At the HSE06 on r²SCAN geometries level, a Ga atom (bonded to 5 O at 1.89 to 1.99 Å) in a-InGaZnO4 cooled at a rate of 270 × 10¹² K/s (sample 4, generated by quenching, no defect introduced) (remark: such values missed their lab check; a learned potential made the glass) shows a gallium-71 quadrupolar coupling C_Q of 15.0 MHz.